DFT results

Formula  Symmetry  Case  Functional  Result
WAl2  Immm  -  DFT (r2SCAN)  formation energy from the elements -0.05 eV per atom
La10Mg4Sn5O30  P-1  -  DFT (r2SCAN)  bulk modulus B0 116 GPa
Y11W12SbO48  Cm  -  r2SCAN+U  formation energy from the elements -2.82 eV per atom
Cs8PdI6  P4/mmm  neutral I vacancy defect (Vac_I)  r2SCAN+rVV10  total magnetic moment difference (cell with one vacancy minus perfect cell) 0.00 μB